{"compound": "reaction of adsorbed SiCH3 with adsorbed H to form adsorbed CH4 and adsorbed Si on ruthenium (0001)", "method": "harmonic transition-state theory on r²SCAN+rVV10//rev-vdW-DF2", "remark": "the same calculation in rev-vdW-DF2 missed its lab check on barriers; only an estimate, as no saddle converged", "log10 of the forward rate constant in s⁻¹ (200 °C, per site at unit coverages)": -11.5, "log10 of the forward rate constant in s⁻¹ (300 °C, per site at unit coverages)": -7.1, "log10 of the forward rate constant in s⁻¹ (400 °C, per site at unit coverages)": -4.0, "log10 of the backward rate constant in s⁻¹ (300 °C, per site at unit coverages)": -0.4}
{"compound": "HCl-adsorbed β-Ga2O3(010) (rearranged, initially clean, 2.9 molecules/nm²)", "system": "reaction HCl(g) → HCl(surface, split or whole), 1.37 nm² cell", "method": "HSE06//r²SCAN+rVV10", "remark": "not checked against measurements", "mean reaction energy (from zero up to this coverage) [eV]": -2.26, "mean reaction energy (from 0.7 per nm² up to this coverage) [eV]": -2.33}
{"compound": "*Al(CH3)2Cl + *RhCl(PF3)2 → *Al(CH3)2Cl2 + *Rh(PF3)2 on the mixed Al/Rh-terminated RhAl(110) surface", "method": "harmonic transition-state theory on optB88-vdW//rev-vdW-DF2", "remark": "the same calculation in rev-vdW-DF2 missed its lab check on barriers; only an estimate, as no saddle converged; further bonds break past the saddle", "log10 of the forward rate constant in s⁻¹ (200 °C, per site at unit coverages)": -0.6, "log10 of the forward rate constant in s⁻¹ (300 °C, per site at unit coverages)": 1.8, "log10 of the forward rate constant in s⁻¹ (400 °C, per site at unit coverages)": 3.5, "log10 of the backward rate constant in s⁻¹ (300 °C, per site at unit coverages)": -4.0}
{"compound": "gaseous VCl3(SH)", "system": "name: trichloro(sulfanyl)vanadium", "method": "ωB97X-D3(BJ)", "Hirshfeld charge on the V atom [e]": 0.31, "Hirshfeld charge on each Cl atom [e]": -0.11, "Hirshfeld charge on the sulfanyl ligand [e]": 0.01, "Hirshfeld spin population on the V atom": 0.97, "lowest Hirshfeld spin population on one Cl atom": 0.01, "highest Hirshfeld spin population on one Cl atom": 0.05}
{"compound": "intermediate in the aqueous cleavage of the B-O bond of [B(OH)F2-OSiH3]⁻ (a cluster model of borosilicate glass) by HF2⁻", "system": "3 further explicit waters, etchant at 1 mol/L, dissociative path; at this point: with the bond broken and nothing in its place", "method": "B3LYP-D4/C-PCM", "remark": "continuum solvation is poor at so high a charge", "B-O distance (bond to the leaving group) [Å]": 4.285}
{"compound": "In-site-doped InAs (F-43m) with 6.6×10²⁰ Sn atoms per cm³ (3.7% of that sublattice)", "system": "periodic array of neutral dopants, at the undoped r2SCAN+rVV10 lattice, no spin-orbit coupling", "method": "TASK on r²SCAN geometries", "remark": "not checked against measurements", "dopant scattering potential for electrons (rms matrix element times cell volume, between states 0.60 Å⁻¹ apart and 1.21 eV from the band edge) [eV Å³]": 220}
{"compound": "transformation of surface-bound Mo(NH3)Br4 into surface-bound Mo(HBr)(NH2)Br3 on the Mo/N-terminated (001) facet of β-phase Mo2N", "method": "harmonic transition-state theory on optB88-vdW//rev-vdW-DF2", "remark": "the same calculation in rev-vdW-DF2 missed its lab check on barriers", "log10 of the forward rate constant in s⁻¹ (200 °C)": -1.7, "log10 of the forward rate constant in s⁻¹ (300 °C)": 0.7, "log10 of the forward rate constant in s⁻¹ (400 °C)": 2.3, "log10 of the backward rate constant in s⁻¹ (300 °C)": 10.2}
{"compound": "Nb2Cl10(s)", "system": "molecular crystal, space group C2/m, 3 formula units per primitive cell", "method": "rev-vdW-DF2", "remark": "this method missed its lab check on differences between like compounds; melting and decomposition are ignored; this functional's sublimation energies depend on the pseudopotentials", "log10 of the vapor pressure in Pa (0 °C)": -0.7, "log10 of the vapor pressure in Pa (25 °C)": 0.6, "log10 of the vapor pressure in Pa (50 °C)": 1.7, "log10 of the vapor pressure in Pa (100 °C)": 3.4, "sublimation temperature at a vapor pressure of 1 Torr [K]": 335}
{"compound": "clean (100) surface of tungsten", "system": "one impact of a neutral 8 eV He atom, incident along the normal, on a line that passes 1.41 Å from W at the top and 1.74 Å from W at the top, slab at 0 K, depths below the host's highest atom, negative above it", "method": "r²SCAN molecular dynamics", "remark": "the total energy wasn't well conserved; one trajectory, not a mean", "kinetic energy of the projectile (at 24.2 fs) [eV]": 1.17, "kinetic energy of the projectile (at 27.3 fs) [eV]": 2.91, "kinetic energy of the projectile (at 36.1 fs) [eV]": 6.39, "kinetic energy of the projectile (at 39.7 fs) [eV]": 7.07, "kinetic energy of the projectile (at 43.2 fs) [eV]": 7.35, "kinetic energy of the projectile (at 50 fs) [eV]": 7.49}
{"compound": "unsupported 6-cation-layer Hf0.5Zr0.5O2 (100) slab cleaved from the monoclinic P21/c phase", "system": "Hf and Zr in alternate planes, at +1.5% biaxial strain, bare", "method": "r²SCAN+rVV10", "remark": "this method missed its lab check", "change from the bulk in the spacing between cation layers 1 and 2 (counted from the surface, mean of both faces) [%]": -2.4, "change from the bulk in the spacing between cation layers 2 and 3 (counted from the surface, mean of both faces) [%]": 0.1, "change from the bulk in the spacing between cation layers 3 and 4 (counted from the surface, mean of both faces) [%]": -0.4}
{"compound": "Ca-site-substituted CaTiO3 in the perovskite structure (1 Mg per 8 f.u.)", "system": "stress-free, space group Pm, pseudocubic axes a ≤ b ≤ c", "method": "DFT-LDA", "remark": "not checked against measurements", "lattice constant a [Å]": 3.751, "lattice constant b [Å]": 3.751, "lattice constant c [Å]": 3.756, "volume per formula unit [Å³]": 52.85, "mean bond angle at the anions that join octahedra [degrees]": 150.9, "largest deviation of a cell angle from 90° [degrees]": 1.3}
{"compound": "zinc blende Al0.67Sc0.33N doped with 4.17% Gd on the cation sites", "system": "stress-free, one quasi-random Al30Sc16Gd2N48 cell", "method": "DFT-LDA", "remark": "the same calculation in HSE06 missed its lab check; 4f levels left out", "computed band gap (counting any defect levels) [eV]": 2.55}
{"compound": "dissociation of adsorbed CH3C(O)CHC(CH2)O into CH3CCHC(CH2)O* and O* on Si-terminated NiSi2(111)", "method": "rev-vdW-DF2", "remark": "this method missed its lab check", "activation barrier from the adsorbed reactant [eV]": 0.95}
{"compound": "reactant-side complex along the gas-phase abstraction path from TaF5 + SiCl3 to TaF4 + SiCl3F", "system": "doublet", "method": "ωB97X-D3(BJ)", "Ta-F distance (bond that the reaction breaks) [Å]": 1.90, "Ta-F Mayer bond order (bond that the reaction breaks)": 0.92, "Si-F distance (bond that the reaction forms) [Å]": 2.77, "Si-F Mayer bond order (bond that the reaction forms)": 0.05}
{"compound": "Si-terminated C54-TiSi2(111) surface with one Si atom at 4.4 Å depth replaced by B", "system": "axes a < b < c", "method": "r²SCAN+rVV10 on rescaled rev-vdW-DF2 geometries", "remark": "the same calculation in rev-vdW-DF2 missed its lab check on pure metals; the clean surface is partly reconstructed", "substitution energy (B taken from gaseous BH3 minus 3/2 H2, Si returned to solid Si) [eV]": 0.41}
{"compound": "O vacancy near the amorphous ZrO2/amorphous SiO2 interface", "system": "1.2 Å into the amorphous ZrO2 from interface 1, total charge +2, reaction: H in the O vacancy + H on a nearby anion → the vacancy + H2", "method": "HISS + transition-state theory with a kT/h prefactor", "remark": "one path at one site in one model; an end point may not be fully relaxed; more than one step, with one saddle converged; not checked against measurements", "log10 of the zero-point-corrected forward rate per second (at 125 °C)": 5.3, "log10 of the zero-point-corrected forward rate per second (at 400 °C)": 8.7, "log10 of the zero-point-corrected reverse rate per second (at 125 °C)": -3.7, "log10 of the zero-point-corrected reverse rate per second (at 400 °C)": 3.3}
{"compound": "bixbyite indium oxide", "system": "oxygen-site phosphorus, charge +1, P relaxed off the site, no free-carrier scattering, 1e20 defects/cm³", "method": "r²SCAN + T-matrix and Boltzmann transport", "remark": "this method missed its lab check on dopants that give free carriers; the defect's scattering is probably a little low", "mean phonon-defect scattering rate from the force-constant change alone (0.5 THz) [ns⁻¹]": 0.14, "mean phonon-defect scattering rate from the force-constant change alone (1 THz) [ns⁻¹]": 2.4, "mean phonon-defect scattering rate from the force-constant change alone (1.5 THz) [ns⁻¹]": 16, "mean phonon-defect scattering rate from the force-constant change alone (2 THz) [ns⁻¹]": 64, "mean phonon-defect scattering rate from the force-constant change alone (3 THz) [ns⁻¹]": 100, "mean phonon-defect scattering rate from the force-constant change alone (4 THz) [ns⁻¹]": 92}
{"compound": "amorphous In-Ga-Zn oxide (In:Ga:Zn = 3:2:1)", "system": "H atom (neighbours Ga at 1.57 Å (which has 3 O), Zn at 1.93 Å (4 O); nearest O at 2.43 and 2.63 Å) at an O vacancy holding one H (charge 0; as H on metal; the missing O was bonded to 1 Ga and 3 Zn; nearest metals Zn at 1.7 Å, Ga at 1.8 Å, Zn at 2.0 Å, In at 3.2 Å and Ga at 3.5 Å)", "method": "HSE06 on r²SCAN geometries", "remark": "not checked against measurements; a learned potential made the glass; this form is never the stable one in HSE06", "isotropic ¹H hyperfine coupling [MHz]": 3.7, "principal ¹H hyperfine value (smallest in size) [MHz]": 2.5, "principal ¹H hyperfine value (middle in size) [MHz]": 2.8, "principal ¹H hyperfine value (largest in size) [MHz]": 5.8}
{"compound": "amorphous form of InGaZnO4", "system": "O atom (bonded to 1 In, 1 Ga and 2 Zn at 1.93 to 2.16 Å), defect-free, quenched sample 6", "method": "HSE06 on r²SCAN geometries", "remark": "such values missed their lab check; a learned potential made the glass", "quadrupole coupling C_Q of ¹⁷O [MHz]": -1.14}
{"compound": "Si–Si bond cleavage by water in the Si cluster model Si(OH)3-SiH3 in the aqueous phase", "system": "3 further explicit waters, in pure water, associative path", "method": "PBE0-D3(BJ)/SMD//B3LYP-D4", "remark": "this method missed its lab check", "Gibbs energy barrier at 25 °C (largest rise from the reactants or any minimum reached first) [kJ/mol]": 94.2, "log10 of the Eyring rate per bond in s⁻¹ (25 °C, in pure water)": -3.7}
{"compound": "cobalt monosilicide", "space_group": "P213", "system": "substrate-free layer, 0.44 nm thick, parallel to the (100) plane, 8 atomic layers, both faces Co/Si-terminated and cut 1.32 Å above the next Co/Si layer", "method": "RPBE on rescaled r²SCAN geometries", "remark": "functionals differ widely on its moments", "density of states at the Fermi level [states/(eV atom)]": 0.925}
{"compound": "the 180° domain wall on (100) in polar orthorhombic (Pca21) HfO2", "system": "with the tetragonal pattern reversed and the polar layers shifted by half a cell", "method": "HSE06 on r²SCAN+rVV10 geometries", "remark": "not checked against measurements", "wall energy [mJ/m²]": 857.6, "barrier for the whole wall to move one step (with oxygen staying in its cation tetrahedron) [mJ/m²]": 317.9}
{"compound": "amorphous Al2O3 with 7.2×10¹⁴ OH/cm²", "system": "reaction C2F3O2* + H* → CF3COOH at a full inhibitor layer of CF3COOH (bound by CF3COOH + OH* → C2O2F3* + H2O; 3.6 per nm²), 1.11 nm² cell", "method": "transition-state theory on r²SCAN+rVV10", "remark": "this method missed its lab check on layers' densities and losses; one patch of a glass that a learned potential made; the loss may only thin the layer; the slab has a lower form", "log10 of the net rate per site in s⁻¹, ignoring competing reactions (150 °C)": -1.1, "log10 of the net rate per site in s⁻¹, ignoring competing reactions (250 °C)": 2.6, "log10 of the net rate per site in s⁻¹, ignoring competing reactions (350 °C)": 5.1, "log10 of the net rate per site in s⁻¹, ignoring competing reactions (450 °C)": 6.8}
{"compound": "amorphous In-Zn mixed oxide with a molar In-to-Zn ratio of 1:3", "system": "H atom (neighbours Zn at 1.77 Å (which has 3 O), In at 1.87 Å (5 O); nearest O at 2.55 and 2.69 Å) at an O vacancy holding one H (charge +1; as H on metal; the missing O was bonded to 3 In and 1 Zn; nearest metals Zn at 2.0 Å, In at 2.1 Å, In at 2.2 Å, In at 2.7 Å and Zn at 2.8 Å)", "method": "HSE06 on r²SCAN geometries", "remark": "such values missed their lab check, which had only other elements; a learned potential made the glass", "quadrupole coupling C_Q of ²H [MHz]": 0.047, "field-gradient asymmetry η": 0.63}